An O atom (bonded to 3 Ga; 2.79 Å from the defect) at an O vacancy holding one H (charge -1; as H on metal; the missing O was bonded to 1 In, 1 Ga and 2 Zn; nearest metals Ga at 1.9 Å, Zn at 2.4 Å, Zn at 2.5 Å, In at 2.9 Å and Ga at 3.4 Å) in amorphous InGaZnO4 (cooled at 270 K/ps) was studied in r2SCAN meta-GGA (remark: such values missed their lab check; a learned potential made the glass; it may ionize in a larger cell; metals trap two of the electrons, and in HSE06 such forms are almost never as stable as charge +1), where its quadrupole coupling C_Q of ¹⁷O equals 5.17 MHz and its field-gradient asymmetry η equals 0.45.